First-principles data

formula, symmetry, system, method, remark, result
SnGaBiTe, "R3m, no. 160", "V(Bi)^{0}, 28-atom supercell", r²SCAN+D3(BJ), -, electronic density of states near the Fermi level (within about 0.4 eV) 0.172 states/eV per atom
Mn2InBiO6, "R3, no. 146", "Co(Mn) (site 1 of 2), site fraction 1/8", r²SCAN+rVV10, -, largest atomic spin magnetic moment 3.832 Bohr magnetons
CdAl2SnO6, R3, "neutral Al vacancy (site 1 of 2), 40-atom cell", PBEsol, -, total magnetic moment per cell 3 Bohr magnetons; largest atomic spin magnetic moment 0.342 Bohr magnetons
Nb2Ru3Al, P4/mmm, "(110) surface, 8.7 Å film", PBEsol, -, E_surf 2.30 J m⁻²
lapieite (NiCuSbS3), -, "(010) facet, 11.1-Å-thick slab", vdW-DF2, -, calculated bandgap 0.20 eV
PtVNb14, "P4/mmm, no. 123", "v(Nb)^{0} (site 4 of 5), 32-atom host supercell, chemical potentials taken from the elemental phases", PET-OMat-S (machine-learned potential), -, ΔE_f 2.86 eV
Ga4InAsSb4, "Cm, no. 8", "V(Ga)^{0} (site 4 of 4), 30-atom host supercell, chemical potentials taken from the elemental phases", LDA, doubtful: it includes the strain energy of another functional's geometry, ΔE_f 2.39 eV
ZnAgSc4, "P4/mmm, no. 123", "(110) facet, 9.2-Å-thick slab", HSE06, -, work function 3.14 eV
Hf3ZrS7Se, P3m1, "P substituting for S (site 1 of 7), 1 in 28", r2SCAN, "doubtful: the moment doesn't fit the electron count, so bands are partly filled on this k-mesh", total magnetic moment per cell 0.750 Bohr magnetons; largest atomic spin magnetic moment 0.239 Bohr magnetons
Bi2CoHf4, "I4/mcm, no. 140", -, r2SCAN, -, electronic density of states near the Fermi level (within about 0.4 eV) 0.678 states/eV per atom
BiMg6SbN, "F-43m, no. 216", -, r²SCAN-L, -, electronic density of states near the Fermi level (within about 0.4 eV) 0.410 states/eV per atom; mixing energy relative to Mg6Bi2N and Mg6Sb2N in the Fm-3m structure 3.317 meV atom⁻¹
La2Sc4Ge3O2, I4/mmm, "(101) surface, 12.6 Å film", HSE12s, -, calculated bandgap 0.00 eV
Cu4PbBaO4, "I-4m2, no. 119", -, HSE06, -, calculated bandgap 2.50 eV
ZrSnBr6, "C2/m, no. 12", -, MACE-MPA-0+D3(BJ) (machine-learned potential), -, mean atomic volume 33.4 Å^3/atom
GaIn3Se2S2, "P3m1, no. 156", "Zn(In) (site 4 of 6), site fraction 1/18", r²SCAN+D3(BJ), -, substitution energy 0.83 eV
CeNi2P2, I4/mmm, "(100) surface, 3.9 Å film", PBEsol, -, mean nearest-neighbour (NN) spacing 2.309 Å; height difference between the highest and lowest nuclei in the film 2.079 Å; smallest interatomic separation 2.199 Å
Hg2Cd3S5, "Imm2, no. 44", "(100) facet, 8.3-Å-thick slab", r2SCAN, -, electron affinity 4.48 eV
Bi2Se2Te, "Immm, no. 71", "(010) facet, 8.7-Å-thick slab", r2SCAN, -, E_surf 0.24 J m⁻²
SnPb6Se4Te3, "Cm, no. 8", "V(Se)^{0} (site 2 of 4), 42-atom host supercell, chemical potentials taken from the elemental phases", r²SCAN+rVV10, doubtful: it includes the strain energy of another functional's geometry, ΔE_f 2.63 eV
W4Rh5Zn, P4/mmm, "(101) surface, 5.4 Å film", AM05, doubtful: it includes the strain energy of another functional's geometry, E_surf 3.29 J m⁻²
A15 Mo3Ge, -, "Ni(Ge), 12.5% Ni doping", LDA, -, electronic density of states near the Fermi level (within about 0.4 eV) 0.520 states/eV per atom
Pd3Pt4Sb, "I4/mmm, no. 139", "(100) facet, 4.0-Å-thick slab", HSE12s, doubtful: it includes the strain energy of another functional's geometry, E_surf 1.55 J m⁻²
Zr3RhPd2Al3, P-62m, "(10-10) surface, 18.5 Å film", HSE06, -, electronic density of states near the Fermi level (within about 0.2 eV) 0.488 states/eV per atom
In3Pd4Hf, "I4/mmm, no. 139", "(100) facet, 4.6-Å-thick slab", PBEsol, -, work function 4.53 eV